Calculated properties

fcc Ta by DFT (PBE) → volumetric mass density 15.96 g/cm3, avg. NN distance rNN 2.986 angstrom, unit-cell parameter a 4.223 angstrom, average Ta-site bond length (12 nearest neighbors) 2.986 angstrom [lab value: Ta (Im-3m): density 16.6 g/cm³ (bulk)]
ScPt3B (Pm-3m, no. 221) by r2SCAN meta-GGA (remark: doubtful: the average over energy may be far from the value at the Fermi level itself, and can even change the other way) → density of states within about 0.2 eV of the Fermi energy 0.586 states/eV per atom